| formula | system | theory | remark | result |
|---|---|---|---|---|
| hydroxylated (101) surface of α-cristobalite SiO2, 4.9 OH nm⁻², all single silanols | reaction O-SiH2Me* + O3 → O-SiHMe(OOOH)* (oxidant's insertion; following O-H* + SiH3Me → O-SiH2Me* + H2; the grafted Si is bonded to one O of the surface), 1.63 nm² simulation cell | r²SCAN+rVV10 | not checked against measurements | adsorption energy before reaction (negative if bound) -0.38 eV; reaction energy (from the separated reactants to the product) -3.72 eV; reaction energy (from the separated reactants to the product, at the best site found) -4.06 eV |
| 2×1-reconstructed clean Ge(001) | reaction B(CH3)3(g) → B(CH3)2* + CH3* (dissociative adsorption; the two halves go to the two atoms of one dimer) at whichever two nearby dimer atoms give the lowest path (bare Ge and bare Ge), 2.56 nm² simulation cell | RPBE//r²SCAN+rVV10 | not checked against measurements | adsorption energy before reaction (negative if bound) 0.25 eV; reaction energy (from the separated reactants to the product) -0.29 eV |